Computed values

[HSE06] ZnO, Sb_Zn defect, charge +2, spin 1/2, about C3v symmetry, nucleus: Zn with 4 O at 1.93 to 2.08 Å, 3.35 Å from the atom with the most spin, mean of 6 alike (remark: this charge is never the stable one): quadrupole coupling eQVzz/h of ⁶⁷Zn = 22.2 MHz, field-gradient asymmetry η = 0.28, net spin on the atom (in its Voronoi cell) = 0.005 electrons, net p spin on the atom (in its PAW sphere) = 0.001 electrons, net d spin on the atom (in its PAW sphere) = 0.001 electrons